Computed values

When N_i in ZrBaN2 [No. 129] is calculated with HSE06, the (+1/0) level relative to the valence band maximum is 1.16 eV, the (+1/0) level's depth below the conduction band minimum is 0.91 eV, the (0/-1) level relative to the valence band maximum is 1.30 eV and the (0/-1) level's depth below the conduction band minimum is 0.77 eV.

We ran HSE06 on Mg_Ga in GaYBa2Te5 [No. 36] (remark: further charges may be stable) and found that its (+1/-1) level relative to the valence band maximum is 0.14 eV and its (+1/-1) level's depth below the conduction band minimum is 0.94 eV.